Calculated properties

K2CoI4 in P21/m by r2SCAN meta-GGA -> total magnetic moment per atom 0.00 μB/atom
cubic BAs in F-43m by evGW0 -> calculated band gap 2.00 eV; vs experiment: band gap = 1.8 eV (approximate value)
TiP2S6 in R3 by HSE06 hybrid DFT -> calculated direct gap Eg^dir 2.28 eV
monoclinic Li2Cu3AlO6 in C2/m by r2SCAN meta-GGA -> total magnetic moment per atom 0.00 μB/atom
Ba4MnO5 in Cmcm by r²SCAN+U -> total magnetic moment per atom 0.00 μB/atom
triclinic LiFeMo2O8 in P-1 by r²SCAN+U -> total magnetic moment per atom 0.00 μB/atom
hexagonal BaGaSi in P-6m2 by r2SCAN meta-GGA -> mass density 4.87 g cm⁻³, energy above the convex hull of competing phases -38 meV/atom, cohesion energy 3.74 eV atom⁻¹, total density of states (TDOS) at EF 0.40 per eV per atom
trigonal LiCdI3 in P-3m1 by r²SCAN+rVV10 -> V/N 34.7 Å3/atom
rhombohedral Tb2(O2)3 in R-3c by r2SCAN meta-GGA -> formation energy -2.27 eV atom⁻¹
orthorhombic Ba4FeO5 in Cmcm by r²SCAN+U -> max. atomic moment 3.35 Bohr magnetons, magnetic energy difference ΔE = E_other − EFM (lowest-energy other order) -52.9 meV per magnetic atom
tetragonal Mn4AuZn in P4/mmm by r2SCAN meta-GGA -> mass density 8.91 g cm⁻³, cohesion energy 3.19 eV atom⁻¹, total density of states (TDOS) at EF 0.233 per eV per atom
tetragonal CaPbV2O6 in I4mm by r2SCAN meta-GGA -> V/N 12.9 Å3/atom
monoclinic copper(I) perrhenate in C2/c by r²SCAN+rVV10 -> layer exfoliation energy 27.3 meV Å⁻²
Ca2Ti5O12 in P-1 by r2SCAN meta-GGA -> calculated direct gap Eg^dir 3.28 eV
triclinic YbPSO7 in P1, U: 5, valence: 3 by r²SCAN+U, with Yb³⁺ and U = 5 eV -> uppermost filled 4f level position calculated with r2SCAN + Hubbard U -3.2 eV, bottom of the unoccupied 4f states (r2SCAN+U) 2.8 eV
rhombohedral strontium hexafluorosilicate in R-3m by DFT (PBE) -> V/N 12.3 Å3/atom